Simulation summary

Calculations on dimorphite (As4S3) (space group Pnma) with rev-vdW-DF2 yield a mh* (harmonic average over directions) of 1.227 m0.
With GGA-PBEsol, we obtain for ordered Zr₀.₇₅Ti₀.₂₅O₂ (space group Pmm2) a mh* (harmonic average over directions) of 1.588 m0.
With TASK, we obtain for SrMg2P2 (space group I4/mmm) a mh* (harmonic average over directions) of 0.509 m0.
Calculations on YScIn₂N₄ (space group R3m) ((0001) in-plane biaxial strain of +2%) with GGA-PBEsol yield a mh* (harmonic average over directions) of 0.642 m0, an E(ε) − E(0) of 11.99 meV atom⁻¹ and a mean in-plane stress (negative in compression) of 7.458 GPa.